| Compound | System | Theory | Remark | Thermodynamic threshold energy at 0 K [eV] |
|---|---|---|---|---|
| gas-phase ion-pair formation e⁻ + MgH(OMe) → Mg(OMe)⁺ + H⁻ + e⁻ | - | B2GP-PLYP-D3(BJ)//ωB97X-D3(BJ) | not checked against measurements | 9.74 |
| gas-phase dissociative electron attachment e⁻ + BMe → B + CH3⁻ | - | B2GP-PLYP-D3(BJ)//ωB97X-D3(BJ) | not checked against measurements | 3.88 |
| dissociative (e,2e) reaction of gas-phase ZrH$_3$(SH) leading to neutral ZrH$_2$(SH) and the H⁺ ion | - | B2GP-PLYP-D3(BJ)//ωB97X-D3(BJ) | not checked against measurements | 16.55 |
| gas-phase dissociative electron attachment e⁻ + W(CO)4(NCMe) → W(CO)4⁻ + MeCN | NCMe: acetonitrile | ωB97M-V//ωB97X-D3(BJ) | not checked against measurements | -0.31 |
| gas-phase dissociative ionization e⁻ + HfEtCl3 → HfCl3⁺ + C2H5 + 2 e⁻ | - | PBE0-D3(BJ)//ωB97X-D3(BJ) | not checked against measurements | 10.84 |
| RuCl(CO)⁻ + Cl dissociation channel of electron attachment to an isolated RuCl₂(CO) molecule | - | PBE0-D3(BJ)//ωB97X-D3(BJ) | not checked against measurements | 0.98 |
| the gas-phase ion-pair formation e⁻ + CF3CHFCHF2 → CF3CHFCHF⁺ + F⁻ + e⁻ | parent molecule: 1,1,1,2,3,3-hexafluoropropane | PBE0-D3(BJ)//ωB97X-D3(BJ) | not checked against measurements | 10.61 |
| gas-phase dissociative electron attachment e⁻ + Hhfac → CF3C(OH)CHCO + CF3⁻ | parent molecule: hexafluoroacetylacetone (enol) | ωB97M-V//ωB97X-D3(BJ) | not checked against measurements | 1.97 |
| gas-phase dissociative electron attachment e⁻ + InH2(NEt2) → InH(NEt2) + H⁻ | - | CCSD(T)//ωB97X-D3(BJ) | not checked against measurements | 2.32 |
| dissociative electron attachment to gas-phase SnH$_2$(vinyl) yielding C$_2$H$_3$⁻ and neutral SnH$_2$ | - | CCSD(T)//ωB97X-D3(BJ) | not checked against measurements | 1.39 |
| gas-phase ion-pair formation e⁻ + Sn(OH)(dmap) → Sn(dmap)⁺ + OH⁻ + e⁻ | dmap: 1-dimethylamino-2-propoxo | ωB97M-V//ωB97X-D3(BJ) | not checked against measurements | 7.82 |
| the gas-phase dissociative electron attachment e⁻ + RhCp(chd) → Rh(chd) + Cp⁻ | chd: 1,3-cyclohexadiene | B2GP-PLYP-D3(BJ)//ωB97X-D3(BJ) | not checked against measurements | 3.13 |